Computed values

C5H9N2NaO6 (P-1)
functional: r²SCAN+rVV10
H 1s orbital occupancy per atom: 0.5
centroid of the occupied H 1s PDOS (E_VBM = 0): -6.37 eV

Cs2CuAsO4 (P2_1/m, no. 11)
functional: DFT (r2SCAN)
As 4p orbital occupancy per atom: 1.2
centroid of the occupied As 4p PDOS (E_VBM = 0): -5.66 eV
O 2p orbital occupancy per atom: 5.1
centroid of the occupied O 2p PDOS (E_VBM = 0): -3.50 eV

NaZn2GaBr6 (C2/c, no. 15)
functional: r²SCAN+rVV10
Zn 3d orbital occupancy per atom: 10
centroid of the occupied Zn 3d PDOS (E_VBM = 0): -6.73 eV
Ga 4s orbital occupancy per atom: 1.9
centroid of the occupied Ga 4s PDOS (E_VBM = 0): -2.88 eV
Ga 4p orbital occupancy per atom: 0.9
Br 4p orbital occupancy per atom: 5.6

ZrPdPt (Cmcm, no. 63)
functional: DFT (r2SCAN)
Zr 4d orbital occupancy per atom: 2.9
occupied Zr 4d band centre relative to EF: -3.00 eV
Pd 4d orbital occupancy per atom: 9.3
occupied Pd 4d band centre relative to EF: -3.10 eV
Pt 5d orbital occupancy per atom: 8.9
occupied Pt 5d band centre relative to EF: -3.95 eV

ordered Cs0.5Li0.5GaI4 (R-3, no. 148)
functional: r²SCAN+rVV10
Cs 5p orbital occupancy per atom: 6.0
centroid of the occupied Cs 5p PDOS (E_VBM = 0): -7.32 eV
Ga 4s orbital occupancy per atom: 1.1
centroid of the occupied Ga 4s PDOS (E_VBM = 0): -6.74 eV
Ga 4p orbital occupancy per atom: 1.8
I 5p orbital occupancy per atom: 5.3

RbAl(SeO3)(SeO4) (R-3m)
functional: DFT (r2SCAN)
O 2p orbital occupancy per atom: 4.9
centroid of the occupied O 2p PDOS (E_VBM = 0): -2.71 eV

Mg2ZrNbN4 (P2/m, no. 10)
functional: DFT (r2SCAN)
Zr 4d orbital occupancy per atom: 2.2
occupied Zr 4d band centre relative to EF: -4.93 eV
Nb 4d orbital occupancy per atom: 3.1
occupied Nb 4d band centre relative to EF: -4.75 eV
N 2p orbital occupancy per atom: 4.4
occupied N 2p band centre relative to EF: -4.43 eV

Heusler Pd2MnGe
functional: DFT (r2SCAN)
Pd 4d orbital occupancy per atom: 9.4
occupied Pd 4d band centre relative to EF: -3.62 eV
Mn 3d orbital occupancy per atom: 5.5
occupied Mn 3d band centre relative to EF: -3.37 eV
Ge 4s orbital occupancy per atom: 1.5
occupied Ge 4s band centre relative to EF: -9.42 eV

Ce2Te4O11Cl2 (P-1, no. 2)
functional: DFT (r2SCAN)
Ce 5d orbital occupancy per atom: 1.4
centroid of the occupied Ce 5d PDOS (E_VBM = 0): -3.21 eV
Ce 4f orbital occupancy per atom: 0.9
centroid of the occupied Ce 4f PDOS (E_VBM = 0): -1.77 eV
Te 5s orbital occupancy per atom: 1.4
centroid of the occupied Te 5s PDOS (E_VBM = 0): -8.15 eV

VSnSb (Fddd, no. 70)
functional: DFT (r2SCAN)
Sb 5s orbital occupancy per atom: 1.7
occupied Sb 5s band centre relative to EF: -9.77 eV
Sb 5p orbital occupancy per atom: 3.3
occupied Sb 5p band centre relative to EF: -3.74 eV

Ag2SnF6 (P42/mnm)
functional: DFT (r2SCAN)
F 2p orbital occupancy per atom: 5.6
centroid of the occupied F 2p PDOS (E_VBM = 0): -4.20 eV

ordered SrAg2In1.5Al0.5 (P-4m2, no. 115)
functional: DFT (r2SCAN)
Ag 4d orbital occupancy per atom: 9.8
occupied Ag 4d band centre relative to EF: -5.16 eV
In 5s orbital occupancy per atom: 1.5
occupied In 5s band centre relative to EF: -5.60 eV
In 5p orbital occupancy per atom: 2.6
occupied In 5p band centre relative to EF: -2.19 eV

Hf2TaFe3 (P4/mmm, no. 123)
functional: DFT (r2SCAN)
Hf 5d orbital occupancy per atom: 3.2
occupied Hf 5d band centre relative to EF: -2.48 eV
Ta 5d orbital occupancy per atom: 4.0
occupied Ta 5d band centre relative to EF: -2.82 eV
Fe 3d orbital occupancy per atom: 6.9
occupied Fe 3d band centre relative to EF: -1.88 eV

SbNH3F6 (C2/c, no. 15)
functional: r²SCAN+rVV10
H 1s orbital occupancy per atom: 0.4
centroid of the occupied H 1s PDOS (E_VBM = 0): -5.82 eV
F 2p orbital occupancy per atom: 5.6
centroid of the occupied F 2p PDOS (E_VBM = 0): -1.33 eV

ordered RhSb0.75As0.25 (Pm, no. 6)
functional: DFT (r2SCAN)
As 4s orbital occupancy per atom: 1.7
occupied As 4s band centre relative to EF: -11.99 eV
As 4p orbital occupancy per atom: 3.4
occupied As 4p band centre relative to EF: -4.57 eV

BaZn4Ga2 (Cmmm, no. 65)
functional: DFT (r2SCAN)
Ba 5p orbital occupancy per atom: 5.9
occupied Ba 5p band centre relative to EF: -13.41 eV
Zn 3d orbital occupancy per atom: 10
occupied Zn 3d band centre relative to EF: -7.63 eV
Ga 4s orbital occupancy per atom: 1.5
occupied Ga 4s band centre relative to EF: -6.36 eV